HfSc2Cu (space group P4/mmm) was studied in GGA-PBEsol, where its lowest zone-center optical phonon frequency (negative if imaginary) equals 105.5 cm^-1.
Within r2SCAN meta-GGA, UNi2P2 (space group P4/nmm) is found to have a magnetization M of 0.49 Bohr magnetons per atom.